Simulation summary

a collision-limit estimate on CCSD(T)//PBE0-D3(BJ) with Lindemann falloff run on the gas-phase reaction Ir(CH2CHCH2)(CO)3 → Ir(CO)3 + CH2CHCH2 (remark: not checked against measurements; the program warned about an electronic state) finished: lg(k_upper / s⁻¹) at 300 °C, 100 Pa of N2 = -5.1
DFT-r2SCAN run on N on O's site in amorphous In-Ga-Zn oxide (In:Ga:Zn = 1:2:1), charge -1, as a nitride ion, with N bonded to Ga at 1.82 Å, Ga at 1.85 Å, Ga at 1.87 Å (remark: a learned potential made the glass) finished: highest harmonic vibrational frequency of the defect atoms (host fixed) = 795 cm-1, AIM charge q(N) of that atom = -1.63 e
RPBE on rescaled r2SCAN geometries run on AlSc (Pm-3m), H at a vacancy trap on the Sc sublattice, H next to 2 Al and 3 Sc, including the vacancy's formation, H taken from H2 gas, removed Sc referred to the pure element (remark: not checked against measurements) finished: energy of solution ΔE_sol (ZPE not included) = 1.37 eV, impurity solution energy after r2SCAN zero-point correction = 1.40 eV
ωB97M-V/SMD//B3LYP-D4 with no outer waters run on [Ru(NH2OH)2(H2O)4]2+ in water, octahedral, singlet, ligand bound by 2 amine N, protonated at O on N ×2; ligand, in any protonation state: hydroxylamine finished: intrinsic atomic orbital (IAO) charge of the Ru atom = 0.84 e, average charge of one NH2OH ligand from intrinsic atomic orbital analysis = 0.24 e, IAO charge per coordinated H2O (avg.) = 0.17 e, intrinsic atomic orbital (IAO) charge of the most positive hydrogen = 0.440 e
r2SCAN-D4//ωB97X-D3(BJ) run on appearance of F⁺ from gaseous SnF2Br under electron impact (co-products: SnFBr + 2 e⁻) (remark: not checked against measurements) finished: thermochemical onset at 0 K = 20.53 eV
r2SCAN+rVV10 run on Ta(NMe2)5 adsorbed on TiN(111), with a full layer of O in the places of the next N, coverage 0.68 per nm², intact (remark: partly dissociated, with a bond stretched by over 18%; an idealized termination; a bond of the surface opens) finished: shortest N-Ti bond length between adsorbate and surface = 2.03 Å, largest change in Ta-N bond length on adsorption = 0.377 Å, largest change in C-N bond length on adsorption = 0.039 Å, largest change in C-H bond length on adsorption = -0.011 Å
LAK on r2SCAN geometries run on amorphous InGaZnO4 (cooled at 3 K/ps), O atom (bonded to 1 In, 2 Ga and 1 Zn; 3.17 Å from the defect) at an O vacancy holding one H (charge -1; as H on metal; the missing O was bonded to 2 In and 1 Ga; nearest metals Ga at 1.5 Å, In at 1.8 Å, In at 2.3 Å, Zn at 3.1 Å and Zn at 3.2 Å) (remark: such values missed their lab check; a learned potential made the glass; it may ionize in a larger cell; metals trap two of the electrons, and in HSE06 such forms are almost never as stable as charge +1) finished: electric quadrupole coupling constant C_Q of the O-17 nucleus = 1.61 MHz
scalar-relativistic Hartree-Fock run on an isolated pair of neutral Be and Bi atoms, lowest electronic state found, classical scattering by the repulsive part of the potential, by centre-of-mass energy (remark: not checked against measurements) finished: elastic momentum-transfer cross section Qm at 100 eV = 2.85 Å², elastic momentum-transfer cross section Qm at 300 eV = 1.56 Å², elastic momentum-transfer cross section Qm at 1000 eV = 0.715 Å², elastic momentum-transfer cross section Qm at 3000 eV = 0.310 Å²
optB88-vdW//rev-vdW-DF2 run on the reaction CH3CH2CH2* → CH3CHCH2* + H* on Si-terminated C54-TiSi2(111) (remark: not checked against measurements) finished: reaction energy for separately adsorbed reactants and products = 0.40 eV
CCSD(T)//ωB97X-D3(BJ) run on the gas-phase dissociative ionization e⁻ + Hacac → CH3C(CH)OH + CH3CO⁺ + 2 e⁻, parent molecule: acetylacetone (enol) finished: thermochemical onset at 0 K = 11.61 eV
rev-vdW-DF2//r2SCAN+rVV10 run on amorphous MoO3 with 4.1 OH per nm² (a model of molybdenum's native oxide), full inhibitor layer of butylphosphonic acid (bound by BuPO3H2 + OH* → PC4H10O3* + H2O), 1.46 nm² cell, 3.4 molecules per nm² (remark: r2SCAN+rVV10 missed its lab check on layers' densities and losses; one patch of a glass that a learned potential made; sensitive to the site; some protons have moved) finished: layer-averaged reaction energy per molecule = -0.68 eV, ΔE_rxn for re-adsorbing the most weakly bound molecule = -0.73 eV
HSE06+rVV10 on r2SCAN+rVV10 geometries run on one Bi atom on suspended single-layer 1T-PtS2 with a closest-spaced pair of V_S, one per face (remark: not checked against measurements; the empty opening is metastable; leaving the opening costs more) finished: barrier to cross the sheet from its landing position = 2.06 eV
B2GP-PLYP-D3(BJ)//ωB97X-D3(BJ) run on appearance of H⁺ from gaseous OCH2CF3 under electron impact (co-products: CF3CHO + 2 e⁻), parent molecule: 2,2,2-trifluoroethoxyl radical (remark: not checked against measurements) finished: thermochemical onset at 0 K = 14.53 eV
r2SCAN+rVV10 run on atomic O adsorbed on Ir(111), with a quarter layer of O in fcc hollows (2×2), coverage 0.98 per nm² finished: surface distortion energy = 0.18 eV, interaction energy of adsorbate and substrate frozen in their adsorbed geometries = -4.69 eV, nonlocal dispersion contribution to the adsorption energy = -0.13 eV, change in vibrational zero-point energy (ZPE) due to adsorption = 0.08 eV, highest-frequency harmonic mode of the adsorbate = 533 cm-1
r2SCAN with half a core hole run on In2O3 in the amorphous phase, O atom (neighbours In at 2.08 Å (which has 5 O), In at 2.12 Å (6 O), In at 2.14 Å (6 O)), defect-free, quenched sample 2, 1 eV broadening, energy scale calibrated to ZnO's measured peak (remark: such values missed their lab check; a learned potential made the glass) finished: O K-edge XANES onset energy at σ = 0.25 Mb = 530.96 eV, O K-edge XAS intensity-weighted average energy (IWAE, 528–548 eV) = 538.10 eV, O K-edge XAS peak position (1st of 4 peaks) = 533.7 eV, O K-edge XAS peak position (peak 2 of 4) = 537.7 eV, oxygen K-edge NEXAFS peak position (3rd peak out of 4) = 540.9 eV, photon energy of the 4th of 4 absorption maxima at the oxygen K edge = 547.2 eV
r2SCAN+rVV10 run on perovskite SrTiO3/SrHfO3 (111) superlattice, 1 and 1 cation planes in turn, stress-free, space group P21/c, pseudocubic axes a ≤ b ≤ c (remark: this method missed its lab check; omits the quantum motion that keeps real SrTiO3 non-polar) finished: soft TO mode frequency for E ∥ a = 139 cm-1, ω_soft (E ∥ b) = 124 cm-1, frequency of the soft mode polarized along c = 124 cm-1, soft-mode fraction of the ionic dielectric constant along a = 0.27, ratio of the soft-mode dielectric strength to the ionic permittivity along b = 0.13, soft-mode fraction of the ionic dielectric constant along c = 0.13
RPBE run on Re at the Σ11 (113)[1-10] STGB in bcc Mo, one solute atom per 0.99 nm² (remark: the same calculation in r2SCAN missed its lab check) finished: minimum segregation energy over all sites, relative to a substitutional site in bulk Mo (negative if bound) = -0.45 eV
optB88-vdW//rev-vdW-DF2 run on reaction Ni(Me-amd)* → Ni* + Me-amd* on Al/Ni-terminated NiAl(110) precovered with 4.3 CN per nm², 0.94 nm² cell, Me-amd: N,N'-dimethylacetamidinate (remark: this method puts whole depositions too far uphill; the surface itself rearranges; the layer rearranges into a higher form than its reference, and a lower one may exist; the search may have missed a lower arrangement of the layer) finished: reaction energy for separately adsorbed reactants and products = -0.41 eV
DFT-r2SCAN run on a-In-Zn-O (cation ratio In:Zn = 1:2), In atom (bonded to 5 O; to 6 O without the defect; 2.84 Å from the defect) at an O vacancy (charge +2; the missing O was bonded to 4 In; nearest metals In at 2.1 Å, In at 2.2 Å, In at 2.4 Å, In at 2.8 Å and Zn at 3.0 Å) (remark: not checked against measurements; a learned potential made the glass; includes a lasting rearrangement of the glass; without the cell's charged background, about 0.2 eV higher per unit of positive charge; with the core hole its sign may differ) finished: initial-state chemical shift of the In 1s binding energy from its mean in the defect-free film = 0.02 eV, change in the atom's initial-state In 1s binding energy on introducing the defect = -0.13 eV
RPBE run on a 3-atom Ag cluster on bare TiC(100), unreacted with the surface (remark: the same calculation in r2SCAN+rVV10 missed its lab check) finished: energy of the heaped or upright form less the flat-lying form = -0.34 eV
r2SCAN+rVV10 run on bare Ru(0001), reaction HfCp(NMe2)3 → C11H22HfN3* + H* (by C-H scission; HfCp(NMe2)3 = (cyclopentadienyl)tris(dimethylamido)hafnium) at a full inhibitor layer of thiophene (bound by thiophene → C4H4S*; 2.5 per nm²), 1.57 nm² cell (remark: not checked against measurements) finished: transition-state energy relative to the separated reactants = -0.29 eV, activation energy Ea referenced to the adsorbed state = 0.71 eV, ΔETS, inhibited minus uninhibited surface, each at its best site = 2.76 eV, adsorbed-product state energy with respect to the isolated reactants = -0.39 eV
RPBE//r2SCAN+rVV10 run on otherwise H-covered 4H-SiC(11-20), reaction SiH2(g) → SiH2* (addition to dangling bonds; the Si atom bridges the two sites) at two bonded surface atoms (bare Si and bare C), 1.07 nm² cell (remark: not checked against measurements; a structure isn't fully relaxed) finished: reaction energy relative to the separated reactants = -2.68 eV
DFT-PBEsol run on Σ99(557)[1-10] symmetric tilt GB in fcc Cu (remark: not checked against measurements; a lower structure may exist; the work of separation may be too high; may not be converged; the cut leaves faces that lie above the crystal's plain ones; may depend on the cell's size) finished: work of separation of the interface = 3.19 J m-2
ωB97M-V//r2SCAN+rVV10 run on amorphous HfO2 with 6.7×10¹⁴ OH/cm², reaction O-H* + Ru(tmm)(CO)3 → O-Ru(CO)3(tmm·H)* (Ru(tmm)(CO)3 = tricarbonyl(trimethylenemethane)ruthenium) at a full inhibitor layer of acetylacetone (enol) (bound by Hacac + OH* → C5H7O2* + H2O; 3.3 per nm²), 1.19 nm² cell (remark: not checked against measurements; a surface atom is drawn up, over an unknown barrier; one patch of a glass that a learned potential made) finished: adsorbed-product state energy with respect to the isolated reactants = 2.21 eV